- Sc2Co4BCSi2 (Amm2): HISS calculated band gap 0.00 eV
- TaZrMn4 (F-43m), using the HfZrMn4 cell parameters: hybrid DFT (HSE06) calculated band gap 0.00 eV
- In2PdNi (P4/mmm), +2.25% shear strain between [001] and [100]: HSEsol calculated band gap 0.00 eV
- InGa2P2As (I-4m2), under 0.5 GPa pressure: GW (G₀W₀@r²SCAN) calculated band gap 1.72 eV
- TiZr2N (Immm), using the HfZr2N cell parameters: hybrid DFT (HSE06) calculated band gap 0.00 eV
- Mg2RuSn (P63/mmc): HSE12s calculated band gap 0.00 eV
- K2PtTe2 (Immm): hybrid DFT (HSE06) calculated band gap 1.53 eV
- Hg3ZnS3Se (P3m1): LDA+SOC calculated band gap 0.00 eV